First-principles data

At the r2SCAN meta-GGA level, a Ga atom (bonded to 4 O; 2.80 Å from the defect) at interstitial H (charge +1; as a hydroxyl; nearest metals Zn at 2.3 Å, In at 2.5 Å, In at 2.6 Å, Ga at 2.8 Å and Zn at 3.0 Å) in amorphous InGaZnO4 (a-InGaZnO4) (remark: not checked against measurements; a learned potential made the glass; without the cell's charged background, about 0.2 eV higher per unit of positive charge; with the core hole its sign may differ) shows an initial-state Ga 1s binding-energy shift (relative to its element's mean in the defect-free film) of -0.06 eV and an initial-state Ga 1s binding-energy shift (relative to the same atom without the defect) of 0.07 eV.